DFT results

Task: estimate the optB88-vdW//rev-vdW-DF2 result for cyclo[CH2CH2CH2CH2CH2CH2] adsorbed on Mo/N-terminated β-Mo2N(001) (remark: the same calculation in rev-vdW-DF2 missed its lab check on binding energies).
Answer: ΔG_ads (harmonic approximation, 200 °C, 10 Pa) 0.30 eV, ΔG_ads (harmonic approximation, 300 °C, 10 Pa) 0.53 eV and ΔG_ads (harmonic approximation, 400 °C, 10 Pa) 0.75 eV

Q: What does DFT-LDA give for AlN in the sodium chloride structure with Zn occupying 12.5% of the cation positions and 4.17% of the N positions left vacant to balance the charge (zero stress, one Al42Zn6N46 special quasirandom structure (SQS)) (remark: the same calculation in HSE06 missed its lab check)?
A: The calculated energy band gap (counting any defect levels) is 0.7 eV.

Task: estimate the PBEsol + Boltzmann transport with electron-phonon scattering result for NbS (space group P-6m2) (remark: the same calculation in r2SCAN missed its lab check on Hall coefficients for a constant mean free path).
Answer: normal Hall coefficient at 295 K (low field along a, negative for n-type conduction) -0.142 ×10⁻¹⁰ m³/C, R_H (ordinary, B → 0, B ∥ c, T = 295 K, negative if electron-like) -1.43 ×10⁻¹⁰ m³/C, ordinary Hall coefficient R_0 in the weak-field limit at 295 K, averaged over directions (negative for electron-like carriers) -0.570 ×10⁻¹⁰ m³/C and phonon-limited Hall mobility at 295 K from direction-averaged transport coefficients 3.6 cm²/Vs

Task: estimate the RPBE on r2SCAN geometries result for Cu solute in cubic Nb (space group Im-3m) (remark: the same calculation in r2SCAN missed its lab check on differences between solutes).
Answer: activation energy for vacancy-mediated diffusion at equilibrium, referenced to the most stable site 3.27 eV

Task: estimate the r2SCAN meta-GGA result for an In atom (bonded to 6 O; 3.82 Å from the defect) at an O vacancy (charge +2; the missing O was bonded to 1 In, 1 Ga and 1 Zn; nearest metals Zn at 2.4 Å, In at 2.5 Å, Ga at 2.7 Å, Zn at 3.0 Å and In at 3.2 Å) in amorphous InGaZnO4 of low density (5.53 g/cm³) (remark: such values missed their lab check, which had only other elements; a learned potential made the glass).
Answer: ¹¹⁵In C_Q -179 MHz and asymmetry η_Q of the quadrupole coupling tensor 0.43

Q: What does r2SCAN on r2SCAN+rVV10 geometries give for one H2 molecule in Al2O3 glass (remark: not checked against measurements; a learned potential made the glass)?
A: The energy of solution at the energetically preferred site (w.r.t. the free gas, negative means bound, median of 5 model cells) is 0.20 eV.

Q: What does ωB97M-V/SMD//B3LYP-D4 with no outer waters give for Cd(H2PO4)(H2O)5⁺ (aq) (octahedral, singlet, ligand bound by 1 phosphoryl O, protonated at phosphoryl O ×2; ligand, in any protonation state: phosphate)?
A: The Cd IAO atomic charge is 1.59 e, the Σq_IAO over the H2PO4 ligand is -0.80 e, the mean IAO partial charge on the H₂O ligands is 0.04 e and the IAO partial charge of the most positively charged hydrogen atom is 0.437 e.

Q: What does r2SCAN meta-GGA give for an O atom (neighbours Ga at 1.82 Å (which has 3 O), Ga at 1.83 Å (4 O), Zn at 1.96 Å (4 O); 3.1 Å from the defect) at an O vacancy (charge +1; the missing O was bonded to 2 Ga and 1 Zn; nearest metals Ga at 1.9 Å, Ga at 1.9 Å, Ga at 3.5 Å, Ga at 3.6 Å and Zn at 3.6 Å) in amorphous gallium-zinc oxide (1:1 Ga:Zn) (remark: a learned potential made the glass; the structure isn't a minimum in HSE06; this form is never the stable one in HSE06)?
A: The s-channel spin population in the atom's projector augmented-wave sphere is 0.004 electrons and the atomic p spin population (PAW sphere) is 0.053 electrons.

Task: estimate the r2SCAN meta-GGA result for an O atom (bonded to 3 In and 1 Zn; 2.66 Å from the defect) at an O vacancy (charge +2; the missing O was bonded to 3 In and 1 Ga; nearest metals Ga at 2.2 Å, In at 2.3 Å, In at 2.4 Å, In at 2.5 Å and Zn at 3.2 Å) in In-Ga-Zn oxide (amorphous, 3:1:2 metal atomic ratio) (remark: such values missed their lab check; a learned potential made the glass).
Answer: ¹⁷O quadrupole coupling constant (C_Q) -1.79 MHz and asymmetry η_Q of the quadrupole coupling tensor 0.66

Q: What does r2SCAN meta-GGA give for polar orthorhombic (Pca21) Hf0.5Zr0.5O2 with Lu on 3.12% of the cation sites and Ta on 3.12% of the cation sites (stress-free, one quasi-random Hf15Zr15LuTaO64 cell, uniform polarization reversal through the tetragonal structure) (remark: not checked against measurements)?
A: The polarization switching barrier is 58.7 meV per formula unit, the ΔE between final and initial polarization states, E_final − E_initial, with dopants kept on their original sites is -0.6 meV per formula unit and the switched charge density along c divided by two (P_s) is 51.7 μC/cm².

Task: estimate the transition-state theory on rev-vdW-DF2//r2SCAN+rVV10 result for (dimethylamino)trimethylsilane adsorbed on bare Pt(111) (1.07 nm² cell) (remark: this method missed its lab check on desorption; its electronic state is in doubt).
Answer: k_B T² d ln k_des/dT for molecular desorption at 250 °C 1.14 eV, log10[k_des,mol (s⁻¹)] at 150 °C 5.1, log10[k_des,mol (s⁻¹)] at 250 °C 7.7, log10[k_des,mol (s⁻¹)] at 350 °C 9.4 and log10[k_des,mol (s⁻¹)] at 450 °C 10.7

Task: estimate the r2SCAN on r2SCAN+rVV10 geometries result for a C atom (in C3H6O; bonded to O and 2 C, and to O of the surface) of reacted acetone (inserted into a surface Si-O bond) on dried a-SiO2 with strained, exposed Si atoms and 1.4 free OH groups per nm² (surface coverage 0.69 nm⁻²) (remark: one small patch, and a learned potential made the glass; the surface is metastable, as it has a lower form; other products may be lower).
Answer: ground-state Bader charge of C 1.02 e, Bader charge on core-ionised C, counting the hole's positive charge -0.05 e and extra electrons in the adsorbate's Bader volumes with the core hole relative to the ground state (overestimate of charge transfer) 0.61

Q: What does r2SCAN on r2SCAN+rVV10 geometries give for an I atom (bonded to Hf, and to 3 Ir of the surface) of intact adsorbed HfI4 on Ir(111), with a quarter layer of O in fcc hollows (2×2) (coverage 0.98 per nm²) (remark: partly dissociated, with a bond stretched by over 18%; at best metastable, as a reacted form is lower; a bond of the surface opens)?
A: The ground-state Bader charge of I is -0.14 e, the Bader charge on core-ionised I, counting the hole's positive charge is 0.10 e and the extra electrons in the adsorbate's Bader volumes with the core hole relative to the ground state (overestimate of charge transfer) is 0.83.

Task: estimate the PBEsol + Landauer transport result for the Σ59 (3 3 10)[1-10] symmetric tilt grain boundary in bcc W (remark: the same calculation in r2SCAN missed its lab check).
Answer: areal resistance 1.39 fΩ m², mean electron reflectance 56.8 % and Landauer G/A 0.4086 ×10¹⁵ S/m²

Q: What does r2SCAN meta-GGA give for a periodically ordered alloy containing 1 Mn_Al per 8 Al lattice sites in AlN (space group P6_3mc) (WZ structure, P3m1 Al7MnN8 cell, charge state q = 0, tension ∥ [0001], other σ_ij = 0)?
A: The d_min(Al–N) at peak stress (neighbor pairs of the unstrained lattice) is 1.86 Å, the d_max(Al–N) at peak stress over pairs that are neighbors at zero strain is 2.29 Å, the d_min(Mn–N) at peak stress (neighbor pairs of the unstrained lattice) is 1.98 Å and the d_max(Mn–N) at peak stress over pairs that are neighbors at zero strain is 2.33 Å.

Task: estimate the HSE06 ΔSCF on r2SCAN+rVV10 geometries result for a C atom (in C11H13Hf; bonded to 3 H and Hf) of the adsorbed product of the step O-H* + HfCp2Me2 → O-Hf(C5H5)2Me* + CH4 on hydroxylated m-HfO2(-111) with terminal and bridging OH coverages of 2.3 and 2.3 nm⁻² (surface coverage 0.76 nm⁻²) (remark: its lab check passed, but had no case like this; the product may have lower forms).
Answer: binding energy E_b of the carbon 1s level with respect to the vacuum level of the surface without adsorbates (calibrated to one measured line) 288.18 eV

Task: estimate the TASK on r2SCAN geometries result for R3m InGaZnO4 with 25% of the In atoms replaced by Lu (3.1×10²¹ cm⁻³) (Ga and Zn ordered into separate layers, periodic impurities in the neutral charge state, lattice vectors from r2SCAN before doping, SOC off) (remark: not checked against measurements).
Answer: zone-folding-corrected conduction-band group velocity relative to the undoped band's, at the Fermi level that one electron per dopant would give 0.99, conduction-band unfolding weight at the nominal Fermi energy for one electron per impurity 95 %, Lu character of the conduction band at the Fermi level corresponding to one electron per dopant 1.7 % and contribution of the replaced host atom to the conduction band before doping, at the Fermi level for one electron per dopant 5.8 %

Task: estimate the HSE06 on r2SCAN geometries result for an O atom (bonded to 2 In, 1 Ga and 1 Zn; to 2 In and 1 Ga without the defect; 3.44 Å from the defect) at an O vacancy holding two H (charge +2; as one H on metal and a hydroxyl; the missing O was bonded to 2 In, 1 Ga and 1 Zn; nearest metals In at 1.6 Å, Ga at 2.4 Å, In at 2.5 Å, Zn at 2.8 Å and In at 3.7 Å) in In-Ga-Zn oxide (amorphous, 4:1:1 metal atomic ratio) (remark: such values missed their lab check; a learned potential made the glass).
Answer: ¹⁷O quadrupole coupling constant (C_Q) 2.46 MHz

Q: What does r2SCAN-D4//ωB97X-D3(BJ) give for RuOF4 + SiH3N(CH3)2 → RuO(N(CH3)2)F3 + SiH3F (ligand exchange, gas phase) (remark: not checked against measurements)?
A: The singlet TS enthalpy relative to isolated reactants (T = 298 K) is -103.6 kJ/mol.

Task: estimate the B2GP-PLYP-D3(BJ)//ωB97X-D3(BJ) result for gaseous Et2S2 (name: diethyl disulfide).
Answer: vertical ionization energy 8.61 eV, adiabatic IP 7.74 eV and EA (adiabatic) 0.20 eV

Q: What does rev-vdW-DF2 give for the reaction MoO2(CH3)Cl* + H* → MoO2Cl* + CH4* on Mo(111) (remark: this method puts whole depositions too far uphill)?
A: The reaction energy relative to isolated adsorbed species, without coadsorbate interactions is 0.03 eV.

Task: estimate the r2SCAN+rVV10 result for one Ar atom in hydrogenated amorphous silicon nitride (SiN:H) with 20% H (modelled as Si44N62H26) (at one cell's bottleneck, in a ring of 9 Si and 9 N atoms, centred 1.69 Å from the nearest atom of the undisturbed glass, closest contact Ar to H 2.23 Å, at the transition state) (remark: the glass is a bond-switching model).
Answer: guest harm. vib. freq. (highest, glass fixed) 260 cm^-1 and 2nd highest harmonic frequency of the guest (host atoms fixed) 190 cm^-1

Task: estimate the LAK on r2SCAN geometries result for an O atom (bonded to 3 In and 1 Ga; 3.22 Å from the defect) at an O vacancy (charge 0; the missing O was bonded to 3 In; nearest metals In at 1.7 Å, In at 1.9 Å, In at 2.6 Å, Ga at 3.4 Å and Ga at 3.5 Å) in amorphous In-Ga oxide (In:Ga = 1:1) (remark: such values missed their lab check; a learned potential made the glass).
Answer: ¹⁷O quadrupole coupling constant (C_Q) 0.98 MHz

Q: What does RPBE//r2SCAN+rVV10 give for the reaction thiophene → C4H3S* + H* (by C-H scission, on the surface's metal atoms) on clean (100) surface of TiN (surface cell area 1.16 nm²) (remark: not checked against measurements)?
A: The reaction energy from the separated reactants to the adsorbed products is 1.12 eV.